DFT results

Calculations on Sc2Co3Pd in P63/mmc with r2SCAN+SOC yield an orbital moments (spins along c, Sc) of -0.012 μB, an orbital moments (spins along a, Sc) of -0.012 μB and an orbital moments (spins along a, Pd) of 0.003 μB. Calculations on Li₃CaMnN₃ in R3̄, No. 148 with r2SCAN+SOC yield an orbital moments (spins along c, Mn) of -0.008 μB and an orbital moments (spins along a, Mn) of -0.008 μB. With r2SCAN+SOC, we obtain for Sc₄ZrCo in C2/m, No. 12 an orbital moments (spins along [−0.12 0 1], Zr) of -0.018 μB and an orbital moments (spins along [−0.12 0 1], Co) of 0.044 μB. With r2SCAN+SOC, we obtain for RbTl₂MnCl₅ in I4/mcm, No. 140 an orbital moments (spins along c, Mn) of 0.005 μB and an orbital moments (spins along a, Mn) of 0.006 μB. Calculations on WNi₆Rh in I4/mmm, No. 139 with r2SCAN+SOC yield an orbital moments (spins along c, W) of 0.021 μB, an orbital moments (spins along [110], W) of 0.020 μB and an orbital moments (spins along [110], Rh) of 0.004 μB. With r2SCAN+SOC, we obtain for MnPd3O6 in Cmmm an orbital moments (spins along a, Mn) of -0.003 μB and an orbital moments (spins along b, Mn) of -0.001 μB. Calculations on Ca5MnPb3 in P63/mcm with r2SCAN+SOC yield an orbital moments (spins along c, Mn) of 0.026 μB and an orbital moments (spins along a, Mn) of 0.037 μB. Calculations on Mo2CoRu in I4/mmm with r2SCAN+SOC yield an orbital moments (spins along c, Ru) of -0.008 μB. With r2SCAN+SOC, we obtain for Mn₂(SO₃)(OH)₂ in Pnma, No. 62 an orbital moments (spins along c, Mn) of 0.002 μB and an orbital moments (spins along b, Mn) of 0.002 μB. With r2SCAN+SOC, we obtain for Nb₆FeGa₂ in P6̄2m, No. 189 an orbital moments (spins along c, Fe) of 0.028 μB. Calculations on Ba₂TaMoO₆ in Fm3̄m, No. 225 with r2SCAN+SOC yield an orbital moments (spins along c, Ta) of -0.010 μB, an orbital moments (spins along c, Mo) of -0.065 μB, an orbital moments (spins along a, Ta) of -0.001 μB and an orbital moments (spins along a, Mo) of -0.062 μB. With r2SCAN+SOC, we obtain for TiCr2Co9 in R3m an orbital moments (spins along a, Ti) of -0.017 μB.